tetragonal SrRh$_2$P$_2$ (I4/mmm), r2SCAN-relaxed structure / r²SCAN + SOC + Boltzmann transport with a constant mean free path (remark: the same calculation in r2SCAN missed its lab check; the mean Hall coefficient's sign depends on the scattering that is assumed) / ordinary R$_H$ at 295 K (H ∥ a, low-field limit, negative if electron-like): -0.397 ×10⁻¹⁰ m³/C / R$_H$ (ordinary, B → 0, B ∥ c, T = 295 K, negative if electron-like): -1.49 ×10⁻¹⁰ m³/C / orientation-averaged normal Hall coefficient at 295 K (low field, negative for n-type conduction): -0.761 ×10⁻¹⁰ m³/C
TiP-type zirconium monoarsenide, r2SCAN-relaxed structure / r²SCAN + SOC + Boltzmann transport with a constant relaxation time (remark: the same calculation in r2SCAN missed its lab check on Hall coefficients for a constant mean free path) / ordinary R$_H$ at 295 K (H ∥ a, low-field limit, negative if electron-like): -17.3 ×10⁻¹⁰ m³/C / R$_H$ (ordinary, B → 0, B ∥ c, T = 295 K, negative if electron-like): -5.58 ×10⁻¹⁰ m³/C / orientation-averaged normal Hall coefficient at 295 K (low field, negative for n-type conduction): -13.4 ×10⁻¹⁰ m³/C
B2 ScCd (Pm-3m), r2SCAN structure / HSE06 + Boltzmann transport with a constant relaxation time (remark: the same calculation in r2SCAN missed its lab check on Hall coefficients for a constant mean free path) / ordinary Hall coefficient for ω$_{cτ}$ ≪ 1 at 295 K (R$_H$ < 0 for electrons): 1.13 ×10⁻¹⁰ m³/C
orthorhombic La$_2$Zn$_5$Pb (Cmcm), DFT-r2SCAN optimised structure, a$_0$ < c$_0$ < b$_0$ / r²SCAN + SOC + Boltzmann transport with a constant mean free path (remark: the same calculation in r2SCAN missed its lab check; a component's sign depends on the scattering that is assumed; so anisotropic that a polycrystal's value can lie far from the mean) / ordinary R$_H$ at 295 K (H ∥ a, low-field limit, negative if electron-like): -6.22 ×10⁻¹⁰ m³/C / ordinary R$_H$ (B ∥ b, B → 0, 295 K): -0.326 ×10⁻¹⁰ m³/C / R$_H$ (ordinary, B → 0, B ∥ c, T = 295 K, negative if electron-like): -1.95 ×10⁻¹⁰ m³/C / orientation-averaged normal Hall coefficient at 295 K (low field, negative for n-type conduction): -2.83 ×10⁻¹⁰ m³/C
tetragonal Pt$_5$CdAs (P4/mmm), r2SCAN-relaxed structure / r²SCAN + SOC + Boltzmann transport with a constant mean free path (remark: the same calculation in r2SCAN missed its lab check) / ordinary R$_H$ at 295 K (H ∥ a, low-field limit, negative if electron-like): 7.93 ×10⁻¹⁰ m³/C / R$_H$ (ordinary, B → 0, B ∥ c, T = 295 K, negative if electron-like): 3.72 ×10⁻¹⁰ m³/C / orientation-averaged normal Hall coefficient at 295 K (low field, negative for n-type conduction): 6.53 ×10⁻¹⁰ m³/C
cementite-type Pd$_3$P, r2SCAN-optimized geometry with lattice parameters c < a < b / LAK + Boltzmann transport with a constant relaxation time (remark: the same calculation in r2SCAN missed its lab check on Hall coefficients for a constant mean free path) / ordinary R$_H$ at 295 K (H ∥ a, low-field limit, negative if electron-like): 0.478 ×10⁻¹⁰ m³/C / ordinary R$_H$ (B ∥ b, B → 0, 295 K): -1.08 ×10⁻¹⁰ m³/C / R$_H$ (ordinary, B → 0, B ∥ c, T = 295 K, negative if electron-like): -2.96 ×10⁻¹⁰ m³/C / orientation-averaged normal Hall coefficient at 295 K (low field, negative for n-type conduction): -1.19 ×10⁻¹⁰ m³/C
hcp ruthenium, r2SCAN-relaxed structure / PBEsol + Boltzmann transport with a constant mean free path (remark: the same calculation in r2SCAN missed its lab check) / ordinary R$_H$ at 295 K (H ∥ a, low-field limit, negative if electron-like): 0.352 ×10⁻¹⁰ m³/C / R$_H$ (ordinary, B → 0, B ∥ c, T = 295 K, negative if electron-like): 0.046 ×10⁻¹⁰ m³/C / orientation-averaged normal Hall coefficient at 295 K (low field, negative for n-type conduction): 0.250 ×10⁻¹⁰ m³/C
orthorhombic MgNi$_2$P (Pnma), DFT structure at the r2SCAN level, a axis longest and c shortest / PBEsol + Boltzmann transport with a constant mean free path (remark: the same calculation in r2SCAN missed its lab check; a component's sign depends on the scattering that is assumed; so anisotropic that a polycrystal's value can lie far from the mean) / ordinary R$_H$ at 295 K (H ∥ a, low-field limit, negative if electron-like): 1.69 ×10⁻¹⁰ m³/C / ordinary R$_H$ (B ∥ b, B → 0, 295 K): 1.83 ×10⁻¹⁰ m³/C / R$_H$ (ordinary, B → 0, B ∥ c, T = 295 K, negative if electron-like): -2.45 ×10⁻¹⁰ m³/C / orientation-averaged normal Hall coefficient at 295 K (low field, negative for n-type conduction): 0.358 ×10⁻¹⁰ m³/C
orthorhombic YIrSn (Pnma), relaxed using the r2SCAN functional, b the shortest axis and c the longest / LAK + Boltzmann transport with a constant mean free path (remark: the same calculation in r2SCAN missed its lab check; a component's sign depends on the scattering that is assumed; so anisotropic that a polycrystal's value can lie far from the mean) / ordinary R$_H$ at 295 K (H ∥ a, low-field limit, negative if electron-like): 3.11 ×10⁻¹⁰ m³/C / ordinary R$_H$ (B ∥ b, B → 0, 295 K): -0.793 ×10⁻¹⁰ m³/C / R$_H$ (ordinary, B → 0, B ∥ c, T = 295 K, negative if electron-like): 0.590 ×10⁻¹⁰ m³/C / orientation-averaged normal Hall coefficient at 295 K (low field, negative for n-type conduction): 0.970 ×10⁻¹⁰ m³/C
CaPdSn2 (Cmcm), r2SCAN structure, axes a < c < b / r²SCAN + SOC + Boltzmann transport with a constant mean free path (remark: the same calculation in r2SCAN missed its lab check; a component's sign depends on the scattering that is assumed) / ordinary R$_H$ at 295 K (H ∥ a, low-field limit, negative if electron-like): -2.01 ×10⁻¹⁰ m³/C / ordinary R$_H$ (B ∥ b, B → 0, 295 K): 3.85 ×10⁻¹⁰ m³/C / R$_H$ (ordinary, B → 0, B ∥ c, T = 295 K, negative if electron-like): 2.85 ×10⁻¹⁰ m³/C / orientation-averaged normal Hall coefficient at 295 K (low field, negative for n-type conduction): 1.56 ×10⁻¹⁰ m³/C
L12 LaPb$_3$ (Pm$\bar{3}$m), r2SCAN-relaxed structure / r²SCAN + Boltzmann transport with a constant mean free path (remark: this method missed its lab check; the mean Hall coefficient's sign depends on the scattering that is assumed) / ordinary Hall coefficient for ω$_{cτ}$ ≪ 1 at 295 K (R$_H$ < 0 for electrons): 0.825 ×10⁻¹⁰ m³/C
CsCl-type Mg$_{0.5}$Hg$_{0.5}$ / RPBE + Boltzmann transport with electron-phonon scattering (remark: the same calculation in r2SCAN missed its lab check on Hall coefficients for a constant mean free path; may not be converged; the functionals disagree on the Hall coefficient's sign; the phonons aren't converged) / ordinary Hall coefficient for ω$_{cτ}$ ≪ 1 at 295 K (R$_H$ < 0 for electrons): -0.095 ×10⁻¹⁰ m³/C / μ$_{Hall}$ (T = 295 K, e-ph scattering only): 1.4 cm²/(V s)